At the r2SCAN level, a Ba3Au4In4(011) slab (space group Immm) (outermost layer Ba, subsurface In and Au) shows an outer atoms move out from slab middle (Ba) of 0.01 Å.

At the r2SCAN level, a BaAl2Si3O4N4(130) slab (space group Cmc21) (outermost layer AlON2, subsurface Si) shows an outer atoms move out from slab middle (O) of -0.11 Å and an outer atoms move out from slab middle (Al) of -0.36 Å.

According to r2SCAN, the (001) surface of La4Co2Sn5 (space group C2/m) (ending in Sn over 2 La) has an outer atoms move out from slab middle (Sn) of -0.13 Å.

According to r2SCAN+rVV10, the (101) surface of SbPO4 (space group P21/m) (ending in O over O and P) has an outer atoms move out from slab middle (O) of -0.63 Å.